First-principles data

formula  symmetry  case  theory  remark  result
Ni4N  P-43m  +1% biaxial strain in the (001) plane  LAK  -  density of states within about 0.2 eV of the Fermi level 0.831 states/eV per atom
HfMoN$_2$  P$\bar{3}$m1, no. 164  (11$\bar{2}$0)-plane biaxial strain: +1.6%  PBEsol  -  density of states within about 0.2 eV of the Fermi level 0.279 states/eV per atom; mean Fermi velocity 3.553 10⁵ m/s
AuPO2  R-3m  on the lattice of AuAsO2  PBE  doubtful  density of states within about 0.2 eV of the Fermi level 0.085 states/eV per atom
Co$_3$PdSi$_4$  R3, no. 146  -  PBE  -  density of states within about 0.2 eV of the Fermi level 0.436 states/eV per atom
ordered PtGe$_{0.5}$Si$_{0.5}$  P4/mmm, no. 123  -  LDA  -  density of states within about 0.2 eV of the Fermi level 0.461 states/eV per atom; mean Fermi velocity 7.260 10⁵ m/s
TlIn$_2$  P6/mmm, no. 191  -  revPBE  -  density of states within about 0.2 eV of the Fermi level 0.511 states/eV per atom; mean Fermi velocity 9.729 10⁵ m/s
Pt  -  -  WC  -  density of states within about 0.2 eV of the Fermi level 1.771 states/eV per atom; mean Fermi velocity 4.342 10⁵ m/s
CrMoN$_2$  P$\bar{3}$m1, no. 164  (0001) in-plane biaxial strain of +2.4%, no out-of-plane cell relaxation  WC  doubtful  density of states within about 0.2 eV of the Fermi level 0.735 states/eV per atom; mean Fermi velocity 4.037 10⁵ m/s
Mn$_2$PtPd$_5$  P4/mmm, no. 123  -  AM05  -  density of states within about 0.2 eV of the Fermi level 1.020 states/eV per atom; spin polarisation near the Fermi level 3.03 %; largest spin moment on one atom 3.775 μB
BaLaAl$_2$Ge$_2$  Pmm2, no. 25  -  LDA  -  density of states within about 0.2 eV of the Fermi level 0.425 states/eV per atom
Fe$_2$PCl  -  2D sheet, +1% uniaxial strain along the shortest lattice vector  PBEsol  doubtful: the cells may differ in a second way, such as a distortion that only some of them made, so their differences needn't come from the stated change  density of states within about 0.2 eV of the Fermi level 0.673 states/eV per atom; spin polarisation near the Fermi level -3.42 %; largest spin moment on one atom 2.156 μB; energy relative to the unstrained cell -2.564 meV/atom; uniaxial stress, positive in tension -1.528 N/m
ReSTe  -  2D sheet, in the unit cell of WSTe  r²SCAN  -  density of states within about 0.2 eV of the Fermi level 1.107 states/eV per atom
ordered Hf$_{0.25}$Zr$_{0.75}$Si  Pm, no. 6  in the unit cell of HfTi$_3$Si$_4$  PBE  -  density of states within about 0.2 eV of the Fermi level 0.216 states/eV per atom
TaW  Cmmm, no. 65  (001)-plane biaxial strain: +1.2%  WC  -  density of states within about 0.2 eV of the Fermi level 0.705 states/eV per atom; mean Fermi velocity 6.711 10⁵ m/s
ordered Sn$_{0.5}$Ge$_{0.5}$Se$_2$  Cmmm, no. 65  -  PBEsol  -  density of states within about 0.2 eV of the Fermi level 0.491 states/eV per atom
ordered TiSi$_{0.75}$Ge$_{0.25}$  P2/m, no. 10  uniaxially strained by -1.6% along [001]  PBE  -  density of states within about 0.2 eV of the Fermi level 0.506 states/eV per atom
Li$_2$VS$_2$  P$\bar{4}$m2, no. 115  -  PBE  -  density of states within about 0.2 eV of the Fermi level 0.400 states/eV per atom; spin polarisation near the Fermi level 85.61 %; largest spin moment on one atom 2.445 μB
HfTaSiGe  Pmn2$_1$, no. 31  -  LDA  -  density of states within about 0.2 eV of the Fermi level 0.534 states/eV per atom
Nb$_2$SnMoS$_8$  -  2D sheet, +1.6% uniaxial strain along the shortest lattice vector  PBE  -  density of states within about 0.2 eV of the Fermi level 0.415 states/eV per atom; energy relative to the unstrained cell 1.592 meV/atom; uniaxial stress, positive in tension 0.972 N/m
PbWS2Se2  Cm  -  r²SCAN  doubtful  density of states within about 0.2 eV of the Fermi level 0.248 states/eV per atom
SnSi$_3$C$_2$Ge$_2$  P3m1, no. 156  -  LDA  -  density of states within about 0.2 eV of the Fermi level 0.189 states/eV per atom
Ni$_2$AlSb  P4mm, no. 99  (100)-plane biaxial strain: +3%  LDA  -  density of states within about 0.2 eV of the Fermi level 0.394 states/eV per atom; mean Fermi velocity 4.979 10⁵ m/s
TaZrS$_4$  P2/m, no. 10  -  LDA  -  density of states within about 0.2 eV of the Fermi level 0.351 states/eV per atom
Ga2NP  P3m1  -  PBE  -  density of states within about 0.2 eV of the Fermi level 0.083 states/eV per atom; shear modulus (Hill average) 54.40 GPa; Young's modulus (Hill average) 138.3 GPa; elastic constant C11 165.1 GPa; elastic constant C12 71.70 GPa; elastic constant C13 50.87 GPa
Au$_6$CSi$_2$  P$\bar{6}$2m, no. 189  at 8 GPa  PBEsol  -  density of states within about 0.2 eV of the Fermi level 0.392 states/eV per atom
Ti$_4$Al$_2$CN  P$\bar{3}$m1, no. 164  (0001)-plane biaxial strain: -1%  PBEsol  -  density of states within about 0.2 eV of the Fermi level 0.433 states/eV per atom; energy relative to the unstrained cell 2.622 meV/atom; mean in-plane stress, positive in tension -3.292 GPa
B2 MgAg  Pm$\bar{3}$m, no. 221  -  r2SCAN+rVV10  -  density of states within about 0.2 eV of the Fermi level 0.266 states/eV per atom; mean Fermi velocity 13.29 10⁵ m/s; Drude plasma energy (mean over directions) 8.657 eV; resistivity times mean free path, ρλ (mean over directions) 9.229 10⁻¹⁶ Ω m²
MnFe$_4$Pt$_2$Pd$_3$  Pm, no. 6  -  r²SCAN  -  density of states within about 0.2 eV of the Fermi level 0.601 states/eV per atom; spin polarisation near the Fermi level -57.52 %; largest spin moment on one atom 3.995 μB
Ag$_2$CoSn  P4/nmm, no. 129  shear strain of +3.6% between the [001] and [110] directions  LDA  -  density of states within about 0.2 eV of the Fermi level 0.474 states/eV per atom; energy relative to the unstrained cell 2.290 meV/atom; shear stress 1.394 GPa
Mo$_3$Ga  Cmmm, no. 65  -  revPBE  -  density of states within about 0.2 eV of the Fermi level 0.593 states/eV per atom; mean Fermi velocity 5.229 10⁵ m/s
Co2NiSi6  P-3m1  -1.2% biaxial strain in the (0001) plane  LDA  -  density of states within about 0.2 eV of the Fermi level 0.237 states/eV per atom
α-Ti$_2$O$_3$  -  (10$\bar{1}$0)-plane biaxial strain: -0.5%  LDA  doubtful  density of states within about 0.2 eV of the Fermi level 0.384 states/eV per atom